First-principles data

Q: What does r2SCAN+D3(BJ)-ATM give for a two-dimensional (2D) nanosheet of WMo3Se4Te4 (Cm, No. 8) (thickness of 2 layers)?
A: The effective mass of electrons is 0.54 m₀.

Q: What does r2SCAN give for the (010) surface plane of RuCo4Ni (Amm2, No. 38) (7.5 Å thick film)?
A: The DOS within ~0.2 eV of EF is 0.801 states/eV per atom, the spin polarization around the Fermi energy is -52.55 % and the highest spin moment of any atom is 2.186 μB.

Q: What does r2SCAN give for the (10-10) surface plane of Ti6PtTe2 (P-62m, No. 189) (6.2 Å thick film)?
A: The theoretical E_gap is 0.00 eV.

Task: estimate the PBEsol result for the (100) surface plane of MgPbSe2 (C2/m, No. 12) (16.2 Å thick film).
Answer: theoretical direct band gap 1.134 eV